DFT results

| Crystal | Space group | System | Functional | Remark | Result |
|---|---|---|---|---|---|
| ordered W0.5Mo0.5O3 | Pmm2, No. 25 | biaxially strained by +1% in the (010) plane | PBEsol | - | energy relative to the unstrained cell 2.835 meV/atom; mean in-plane stress, positive in tension 3.535 GPa |
| PbB2CGe | Ima2, No. 46 | pressurized to 3 GPa | revPBE | - | density of states within about 0.2 eV of the Fermi level 0.159 states/eV per atom |
| Nb2TiVS8 | Cm, No. 8 | biaxially strained by +2% in the (001) plane | PET-OMat-S (machine-learned potential) | - | energy relative to the unstrained cell 4.163 meV/atom; mean in-plane stress, positive in tension 1.631 GPa |
| ZrSiTe | P4/nmm | - | PBEsol | - | energy of formation -0.88 eV per atom |
| MnPtP | F-43m, No. 216 | - | PBE | - | net moment 1.33 μB per atom |
| PtPdNi2Ge4 | Pm, No. 6 | - | PBE | doubtful: the average over energy may be far from the value at the Fermi level itself, and can even change the other way | density of states within about 0.2 eV of the Fermi level 0.348 states/eV per atom |
| strontium titanium trioxide | P4mm, No. 99 | with the lattice vectors of BaTiO3 | PBE | - | mean distance to the nearest neighbour 2.054 Å; mean distance from the Sr site to its 12 nearest neighbours 2.894 Å |
| InGa2Sb3 | Imm2, No. 44 | - | PET-OMAD-S (machine-learned potential) | - | bulk modulus 45 GPa |
| Ga3Al2N2As3 | Imm2, No. 44 | - | PBE | - | density 4.767 g/cm³; mean distance to the nearest neighbour 2.117 Å; lattice constant a 3.728 Å; lattice constant b 18.55 Å; lattice constant c 5.198 Å; mean distance from the N site to its 4 nearest neighbours 2.049 Å |
| Al4PN3 | P-43m, No. 215 | - | r2SCAN | - | lowest optical phonon at the zone centre (negative if imaginary) 255.2 cm⁻¹ |
| InAl2As3 | P3m1 | on the lattice of InAl2Sb3 | MACE-MPA-0 (machine-learned potential) | - | bulk modulus 17 GPa |
| ordered ReS1.5Se0.5 | P3m1, No. 156 | - | PBE | - | net moment 0.00 μB per atom |